Calculated properties

Task: estimate the transition-state theory on r2SCAN+rVV10 result for the reaction O-H* + MoCl5 → O-MoCl4* + HCl on amine-functionalized monoclinic HfO2(001) bearing 3.8 bridging NH2 and 3.8 bridging OH groups per square nanometer (1.06 nm² cell, gas at 10 Pa) (remark: this method missed its lab check on sticking probabilities; the adsorbed molecule has a nearly broken bond; the slab has a lower form; with estimated vibrations).
Answer: Arrhenius activation energy at 250 °C, relative to the adsorbed state 0.62 eV, lg(A/s⁻¹) for the forward reaction of the adsorbed reactant, T = 250 °C 13.7 and decadic logarithm of the rate coefficient in s⁻¹ for reaction out of the adsorbed state at 250 °C 7.7

Task: estimate the optB88-vdW//r2SCAN+rVV10 result for methoxo(methyl)bis(methylcyclopentadienyl)hafnium adsorbed on a full inhibitor layer of aniline (bound by aniline → C6H6N* + ½ H2; 2.7 per nm²), less one molecule per cell, on bare W(110) surface (1.48 nm² cell) (remark: not checked against measurements).
Answer: adsorption energy for molecular (undissociated) adsorption, negative if favourable -1.28 eV

Q: What does ωB97M-V//r2SCAN+rVV10 give for the reaction N-H* + Hf(MeCp)2Me(OMe) → N-Hf(MeCp)2Me* + MeOH (Hf(MeCp)2Me(OMe) = methoxo(methyl)bis(methylcyclopentadienyl)hafnium) on α-cristobalite SiO2(101) with a surface NH2 density of 4.9 nm⁻² (1.63 nm² cell) (remark: r2SCAN+rVV10 missed its lab check on barriers; the slab has a lower form; the surface is metastable, as it has a lower form)?
A: The surface reaction barrier starting from the adsorbed state is 1.25 eV and the transition-state energy relative to the separated reactants is 0.19 eV.

Task: estimate the transition-state theory on rev-vdW-DF2//r2SCAN+rVV10 result for the reaction [C8H17S]* + Mo(CO)6 → [C8H17S]Mo(CO)5* + CO at a full inhibitor layer of 1-octanethiol (bound by OctSH → C8H17S* + ½ H2; 5.6 per nm²) on clean (100)-oriented TiN surface (1.78 nm² cell, gas at 10 Pa) (remark: not checked against measurements; from a constrained structure, not a true saddle; with estimated vibrations).
Answer: decadic logarithm of the rate coefficient in s⁻¹ for reaction out of the adsorbed state at 250 °C -83.0

Task: estimate the transition-state theory on r2SCAN+rVV10 result for MoCl5 adsorbed on a full inhibitor layer of aniline (bound by aniline → C6H6N* + ½ H2; 4.0 per nm²), less one molecule per cell, on Ru(0001) surface covered by a quarter monolayer of oxygen on hcp sites in a (2×2) pattern (1.76 nm² cell, gas at 10 Pa) (remark: not checked against measurements; with estimated vibrations).
Answer: base-10 logarithm of the equilibrium fractional coverage of the intact adsorbate at 400 °C, without reactions 0.0